Calculated properties

According to band alignment (HSE06, as a correction to r2SCAN), a (001)-oriented triclinic Bi$_{6}$CdO$_{4}$(PO$_{4}$)$_{4}$ surface [P$\bar{1}$] (against: InP) (remark: about 1.3 eV more on a face of like energy) has a HSE06 valence band offset (hole barrier) from InP of 1.00 eV.
At the band alignment (HSE06, as a correction to r2SCAN) level, a (010)-oriented orthorhombic CaTa$_{2}$O$_{6}$ surface [Pbcn] (against: InP) (remark: about 0.6 eV less on a face of like energy) shows a HSE06 valence band offset (hole barrier) from InP of 3.23 eV.